First-principles data

[evGW0@r²SCAN] hexagonal YGaO₃ [P6₃cm], point defect Fe_Ga, substituted fraction x = 1/6 (remark: doubtful): computed max. energy gap near E_F = 4.124 eV
[DFT-PBEsol] MgZr₂Ti [P4/mmm] (remark: without LO-TO splitting): ω_max(Γ) = 253 cm^-1
[SevenNet-l3i5 (machine-learned potential)] Hf₃TaNi₂ [Fmm2], (110) surface, 6.6 Å thick: E_surf = 1.52 J/m2
[optB88-vdW] filled β-Mn-type Mo₃Pd₂N, point defect S_N, substituted fraction x = 1/4: density of electronic states g(E) within roughly 0.4 eV on either side of the Fermi level = 0.597 states/eV per atom